Simulation summary

When orthorhombic Ru5Co3Al8 in Pmmm, no. 47 (+3.38% shear deformation between [010] and [001]) is calculated with SCAN, the computed band gap is 0.0 eV.
We ran HSE06@PBE on hexagonal Li6ZnS4 in P6_3mc, no. 186 and found that its computed band gap is 4.1 eV.
We ran HSE06@PBE on AuSi2N3 in Cmc21 (+2.4% biaxial strain in the (100) plane) and found that its computed band gap is 2.8 eV.
When trigonal ordered AlTe0.5Se0.375S0.125 in P3m1, no. 156 is calculated with HSE06@PBE, the computed band gap is 1.6 eV.